Computed values

Task: estimate the PBEsol result for Zn₂SSe (R3m) (+1.2% uniaxial deformation along [0001]).
Answer: static εr 10

Q: What does LAK give for Al2PAs (P-4m2)?
A: The formation enthalpy is -0.7 eV atom⁻¹.